At the r2SCAN+rVV10 level, a top Hf atom (originally bonded to 4 O and 3 Cl) carrying 1 NMe2 (the surface has 1 Cl fewer) on chlorinated monoclinic HfO2(-111), with 9.2 Cl per nm² (1.31 nm² cell) (remark: includes the strain of a crowded layer) shows a Bader charge of the Hf atom of 2.47 e, a total Bader charge of the ligands of -0.42 e, an outward displacement of the Hf atom of 2.52 Å, a length of the Hf atom's shortest bond to the surface of 2.08 Å and a number of the Hf atom's remaining bonds to the surface of 4.